First-principles data

orthorhombic VW2Mo3 (space group Cmmm, orthorhombic) was studied in r2SCAN meta-GGA, where its product of resistivity and electron mean free path along the least favourable axis equals 9.36 ×10⁻¹⁶ Ω m².